DFT results

Formula	Symmetry	Method	Shear elastic modulus [GPa]	Modulus of elasticity in tension [GPa]
Ba2RhCd	P21/m, #11	DFT-r2SCAN	8	21
PrNiPbH2	P63/mmc, #194	DFT-r2SCAN	49	124
ZrTi2O	Cmmm, #65	r2SCAN+rVV10	100	247
CoMoN3	R-3, #148	r2SCAN+rVV10	127	327